formula  theory  remark  Eth (thermochemical, 0 K) [eV]
ion-pair production in the gas phase (e + AlHBr → AlBr⁺ + H⁻ + e)  PBE0-D3(BJ)//ωB97X-D3(BJ)  not checked against measurements  9.92